Computed values

Within r2SCAN, N impurity at the Σ9 (221)[1-10] symmetric tilt grain boundary in body-centered cubic Mo (solute coverage of one atom per 0.89 nm²) (remark: not checked against measurements) is found to have a free-surface segregation energy from an interstitial site in bulk Mo (negative if bound) (solute at its most stable site on either fracture surface) of -2.40 eV.

N segregated to the coincidence interface between Mo(110) and TiN(001) (one solute atom per 0.84 nm², with TiN strained -1.9% and -4.1% to fit a 12:10 surface-cell match at 26.2° rotation) was studied in r2SCAN (remark: not checked against measurements; an idealized interface, with no sites tried inside the TiN; the fracture surfaces are metastable), where its free-surface segregation energy from an interstitial site in bulk Mo (negative if bound) (solute on the TiN fracture surface) equals 0.64 eV.